Simulation summary

Al vacancy near the interface of a SiO<sub>2</sub> layer on the polar faces of Al<sub>0.25</sub>Ga<sub>0.75</sub>N, 0.6 Å into the Al0.25Ga0.75N from interface 1, the metal face, (0001), of Al0.25Ga0.75N against SiO2, at a site bonded to 3 N + 1 O by HSE06 (remark: one site in one model; the defect moves or rebonds away from this site; this method missed its lab check) -> isotropic 14N hyperfine splitting constant of the atom bearing the most spin density, in the +4 charge state 34.2 MHz
O interstitial near SiO<sub>2</sub> on both polar faces of GaN, 0.2 Å into the GaN from interface 1, the Ga face, (0001), of GaN against SiO2, bonded to 4 Ga at charge +2, bonded to 3 Ga at charge -2 by HSE06 (remark: one site in one model; its depth differs with its charge; this method missed its lab check) -> isotropic 14N hyperfine splitting constant of the atom bearing the most spin density, in the -1 charge state 37.4 MHz
near-interface interstitial O atom in the Al<sub>2</sub>O<sub>3</sub>-on-GaN(0001) stack, 0.0 Å into the GaN from interface 2, the N face, (000-1), of GaN against Al2O3, bonded to 3 Ga at charge +2, bonded to 3 Al at charge -2 by HSE06 (remark: one site in one model; the defect moves or rebonds away from this site; its depth differs with its charge; this method missed its lab check) -> isotropic 14N hyperfine splitting constant of the atom bearing the most spin density, in the +1 charge state 19.1 MHz
near-interface V_Ga, fully strained (pseudomorphic) Al<sub>0.25</sub>Ga<sub>0.75</sub>N on GaN(0001), 4.2 Å deep in GaN from interface 2, the N-polar (000-1) face of GaN in contact with Al<sub>0.25</sub>Ga<sub>0.75</sub>N, 4-fold N coordinated by HSE06 (remark: one site in one model; the defect moves or rebonds away from this site; this method missed its lab check) -> isotropic 14N hyperfine splitting constant of the atom bearing the most spin density, in the +4 charge state 62.3 MHz
an O vacancy with added N near the interface of monoclinic HfO2(001) on amorphous SiO2, 1.5 Å into the monoclinic HfO2 from interface 1 by HSE06 (remark: one site in one model; this method missed its lab check) -> isotropic 14N hyperfine splitting constant of the atom bearing the most spin density, in the +2 charge state 20.9 MHz
•N≡Si2Ga dangling bond with an added F, near the interface of Si<sub>3</sub>N<sub>4</sub> on polar-face Al<sub>0.25</sub>Ga<sub>0.75</sub>N, 1.1 Å on the a-Si<sub>3</sub>N<sub>4</sub> side of interface 1, Al<sub>0.25</sub>Ga<sub>0.75</sub>N(0001) metal face by HSE06 (remark: one site in one model; the passivant doesn't stay bonded at the defect; the defect moves or rebonds away from this site; this method missed its lab check) -> isotropic 14N hyperfine splitting constant of the atom bearing the most spin density, in the -1 charge state 32.1 MHz
nitrogen on the oxygen site near the interface of a-HfO<sub>2</sub> on a-InGa<sub>3</sub>Zn<sub>2</sub>O<sub>8</sub>, site in the amorphous HfO<sub>2</sub> film, 1.9 Å off interface 1, bonds to 3 hafnium and 1 zinc by HSE06 (remark: one site in one model; this method missed its lab check) -> isotropic 14N hyperfine splitting constant of the atom bearing the most spin density, in the +4 charge state 41.6 MHz
N_O-F complex near the a-SiO<sub>2</sub>/a-InGaZnO<sub>4</sub> interface, a-InGaZnO<sub>4</sub> side of interface 1, d = 6.5 Å by HSE06 (remark: one site in one model; its depth differs with its charge; this method missed its lab check) -> isotropic 14N hyperfine splitting constant of the atom bearing the most spin density, in the -1 charge state 28.8 MHz
V_O + N near the interface of a-Al<sub>2</sub>O<sub>3</sub> on a-InGaZn<sub>4</sub>O<sub>7</sub>, a-InGaZn<sub>4</sub>O<sub>7</sub> side of interface 2, d = 0.2 Å by HSE06 (remark: one site in one model; this method missed its lab check) -> isotropic 14N hyperfine splitting constant of the atom bearing the most spin density, in the +2 charge state 32.4 MHz
•N≡Ga3 dangling bond with an added F, near the interface of Si<sub>3</sub>N<sub>4</sub> on polar-face GaN, depth 1.0 Å in the GaN, N-polar (000-1) face against Si<sub>3</sub>N<sub>4</sub>, interface 2 by HSE06 (remark: one site in one model; the passivant doesn't stay bonded at the defect; the defect moves or rebonds away from this site; its depth differs with its charge; this method missed its lab check) -> isotropic 14N hyperfine splitting constant of the atom bearing the most spin density, in the -1 charge state 36.1 MHz
N_O substitutional defect near the Al<sub>2</sub>SiO<sub>5</sub>/GaN(0001) interface, depth 0.8 Å in the amorphous Al<sub>2</sub>SiO<sub>5</sub> from interface 1 (Ga-polar (0001) GaN/a-Al<sub>2</sub>SiO<sub>5</sub>), site with 2 Al and 1 Ga neighbours by HSE06 (remark: one site in one model; this method missed its lab check) -> isotropic 14N hyperfine splitting constant of the atom bearing the most spin density, in the +3 charge state 24.9 MHz
V_O + N near the interface of a-ZrO<sub>2</sub> on a-Al<sub>2</sub>O<sub>3</sub>, a-Al<sub>2</sub>O<sub>3</sub> side of interface 1, d = 0.1 Å by HSE06 (remark: one site in one model; this method missed its lab check) -> isotropic 14N hyperfine splitting constant of the atom bearing the most spin density, in the +4 charge state 45.6 MHz